DFT results

- the gas-phase dissociative ionization e⁻ + SiBr(OMe)2 → SiBr(OMe)⁺ + OCH3 + 2 e⁻: B2GP-PLYP-D3(BJ)//ωB97X-D3(BJ) (remark: not checked against measurements) thermochemical threshold energy at 0 K 11.78 eV